Ir₂PdTi₃ (space group P4/mmm), (101)-oriented surface, t_film = 11.1 Å by MGGAC → DOS within ~0.2 eV of EF 0.788 states/eV per atom